- R-3m RbLaS2 (10-14) grown on F-43m titanium nickel tin (110): r²SCAN+rVV10 ideal work of separation 1.16 J/m^2, d_min (film–substrate) 2.38 Å, interfacial dipole shift -1.86 eV
- Pna21 BeSiN2(120) on P42/mnm TiO2(100), fit 2: r²SCAN+rVV10 ideal work of separation 2.28 J/m^2, d_min (film–substrate) 1.64 Å, interfacial dipole shift 0.265 eV
- I4/mmm Ba4As2O (001) grown on Fm-3m sodium iodide (100): r²SCAN+rVV10 ideal work of separation 0.336 J/m^2, d_min (film–substrate) 2.94 Å, interfacial dipole shift -1.69 eV
- I-42d cadmium germanium arsenide (101) grown on Pn-3m cuprous oxide (110): r²SCAN+rVV10 ideal work of separation 1.04 J/m^2, d_min (film–substrate) 2.22 Å, interfacial dipole shift -0.156 eV
- I4/mmm Ba4Sb2O (001) grown on Fm-3m cesium zirconium chloride (100): r²SCAN+rVV10 ideal work of separation 0.234 J/m^2, d_min (film–substrate) 3.18 Å, interfacial dipole shift 0.526 eV
- Pm-3m YMg (110) grown on F-43m cadmium telluride (110): r²SCAN+rVV10 (remark: this method failed a lab check: work of separation) ideal work of separation 1.56 J/m^2
- Im-3m lithium (111) grown on P6/mmm zirconium diboride (0001), coincidence cell 4: r²SCAN+rVV10 ideal work of separation 4.48 J/m^2, d_min (film–substrate) 2.26 Å, contact potential difference (CPD) -3.27 eV
- Fm-3m rubidium bromide (100) grown on P42/mnm magnesium bismuthate (100): r²SCAN+rVV10 ideal work of separation 0.440 J/m^2, d_min (film–substrate) 2.69 Å, interfacial dipole shift -2.13 eV